Crystal & Case & Method & Remark & Nuclear quadrupole coupling constant C_Q of ¹⁷O [MHz] \\
\hline
amorphous InGaZnO$_4$ with a low mass density of 5.53 g cm⁻³ & O atom (bonded to 3 In and 1 Zn; 2.97 Å from the defect) at an O vacancy (charge 0; the missing O was bonded to 1 In, 1 Ga and 1 Zn; nearest metals Ga at 1.6 Å, In at 1.8 Å, Zn at 1.9 Å, Zn at 3.1 Å and Zn at 3.1 Å) & LAK on r2SCAN geometries & such values missed their lab check; a learned potential made the glass; includes a lasting rearrangement of the glass & 2.63 \\